Computed values

At the B3LYP-D4 (Psi4) level, CF₂ release from F₃Si-CF₃ shows a ΔEr of 0.541 eV.
At the CCSD(T) at the basis limit level, CF₂ release from F₂(H₃SiO)Si-CF₃ shows a ΔEr of 0.442 eV.